Simulation summary

r2SCAN+rVV10 gives the reaction AsH3(g) → AsH2* + H* (dissociative adsorption) at the two atoms of one dimer (bare Ge and bare Ge) on otherwise hydrogen-covered germanium (001)-(2×1) surface (periodic surface cell, 2.56 nm²) a R(As-Ge) in the transition-state geometry, new bond of 2.48 Å, a R(H-Ge) in the transition-state geometry, new bond of 2.08 Å, a transition-state interatomic distance of the As–H bond broken in the reaction of 1.67 Å and a lower-bound estimate of the transition structure's imaginary frequency of 815 cm^-1. r2SCAN+rVV10 predicts that the reaction AsH3(g) → AsH2* + H* (dissociative adsorption) at neighbouring atoms of two dimers in one row (bare Ge and bare Ge) on clean Si(001)-2×1 (2.36 nm² cell) has a R(As-Ge) in the transition-state geometry, new bond of 2.45 Å, a R(H-Ge) in the transition-state geometry, new bond of 1.89 Å, a transition-state interatomic distance of the As–H bond broken in the reaction of 1.79 Å and a lower-bound estimate of the transition structure's imaginary frequency of 804 cm^-1.